Simulation summary

ZrNi6Zn6 in Immm
functional: DFT (r2SCAN)
permittivity at 633 nm (ε1): -11
permittivity at 633 nm (ε2): 18

FrNaTe in P4/nmm
functional: r2SCAN+rVV10
nearest neighbours (Na–Te): 3.15 Å
nearest neighbours (Fr–Te): 3.95 Å

CuIr2O6 in P42/mnm
functional: DFT (r2SCAN)
elastic constant (C11): 272 GPa
elastic constant (C12): 229 GPa
elastic constant (C13): 182 GPa
elastic constant (C33): 487 GPa
elastic constant (C44): 96.5 GPa
elastic constant (C66): 180 GPa

CaGa2Sb2 in R-3m
functional: r2SCAN+rVV10
mean Bader basin volume (Ca): 15.3 Å³
mean Bader basin volume (Ga): 21.0 Å³
mean Bader basin volume (Sb): 40.1 Å³